{"formula": "PrAgSb2(102) slab", "sg": "#129", "xc": "DFT (r2SCAN)", "remark": "on (102), nearest to Pr and Sb", "r2SCAN H2* dissociation barrier [eV]": 0.87, "r²SCAN barrier height Eb for dissociative chemisorption of gaseous H2 [eV]": 0.717, "r2SCAN energy of H2 fragments coadsorbed on neighboring sites [eV]": 0.48, "r2SCAN saddle-point energy for H2 dissociation [eV]": 0.72}